DFT results

Formula	Functional	Shortest bond from adsorbate C to surface Pt [Å]	Longest C-C bond length within the adsorbate [Å]
MeCp adsorbed on Pt(111)	rev-vdW-DF2	2.10	1.50